Simulation summary

DFT (r2SCAN) run on Ag2In2SeS3 [C2] finished: r2SCAN electronic dielectric constant = 7.01
DFT (r2SCAN) run on chalcopyrite AgAlTe2 finished: r2SCAN electronic dielectric constant = 7.60
DFT (r2SCAN) run on elpasolite Cs2KInF6 [Fm-3m] finished: r2SCAN electronic dielectric constant = 2.19
DFT (r2SCAN) run on Ge1 O1 Sr3 [Pnma] finished: r2SCAN electronic dielectric constant = 11.23
DFT (r2SCAN) run on Cu1 O3 Ta1 [C2/m] finished: r2SCAN electronic dielectric constant = 4.90
DFT (r2SCAN) run on Ba5 O15 Ta4 [P-3m1] finished: r2SCAN electronic dielectric constant = 4.39
DFT (r2SCAN) run on Al1 As1 S1 Zn1 [Pmm2] finished: r2SCAN electronic dielectric constant = 6.89
DFT (r2SCAN) run on Al1 Ge1 Re1 [P4/nmm] finished: r2SCAN electronic dielectric constant = 18.51
DFT (r2SCAN) run on Ga2 O6 Sr3 [I4/mmm] finished: r2SCAN electronic dielectric constant = 3.79
DFT (r2SCAN) run on Ag1 Bi1 O1 Te1 [P4/nmm] finished: r2SCAN electronic dielectric constant = 14.05
DFT (r2SCAN) run on tetragonal HfO2 finished: r2SCAN electronic dielectric constant = 4.73; vs experiment: HfO2 (phase not stated): electronic permittivity = 4 (refractive index squared)
DFT (r2SCAN) run on Ge1 In1 Te3 [P-31m] finished: r2SCAN electronic dielectric constant = 11.80
DFT (r2SCAN) run on As1 Mg2 N3 [Cmc2_1] finished: r2SCAN electronic dielectric constant = 4.37
DFT (r2SCAN) run on Al1 Ge1 O5 Y1 [Pbam] finished: r2SCAN electronic dielectric constant = 3.61
DFT (r2SCAN) run on CaGeO3 perovskite [Pnma] finished: r2SCAN electronic dielectric constant = 4.08
DFT (r2SCAN) run on Ge1 Hg3 O4 [P1] finished: r2SCAN electronic dielectric constant = 5.25
DFT (r2SCAN) run on Ba1 Te3 Zr1 [Pnma] finished: r2SCAN electronic dielectric constant = 14.74
DFT (r2SCAN) run on O8 Sr1 Te3 [P4_2/m] finished: r2SCAN electronic dielectric constant = 4.72
DFT (r2SCAN) run on ordered In0.75Al0.25Sb [P-43m] finished: r2SCAN electronic dielectric constant = 13.34
DFT (r2SCAN) run on Ca1 O6 Sn1 Ti2 [Pmn2_1] finished: r2SCAN electronic dielectric constant = 6.55
DFT (r2SCAN) run on Cd3SeS2 [Imm2] finished: r2SCAN electronic dielectric constant = 5.84
DFT (r2SCAN) run on F7 Sn1 Y1 [P2_1] finished: r2SCAN electronic dielectric constant = 2.15
DFT (r2SCAN) run on ordered ZnSe0.75S0.25 [R3m] finished: r2SCAN electronic dielectric constant = 6.15
DFT (r2SCAN) run on ordered InAs0.5P0.5 [P-4m2] finished: r2SCAN electronic dielectric constant = 11.26